Formula	Space group	System	Method	Remark	net spin within the atom's Voronoi cell [electrons]
diamond cubic Si	Fd-3m	Au on Si's site next to Se on Si's site, charge +1, spin 1, about C3v symmetry, nucleus: Au with 3 Si at 2.40 Å and 1 Se at 2.74 Å, part of the defect and with the most spin	r2SCAN on HSE06 geometries	the ground state is unsure	0.351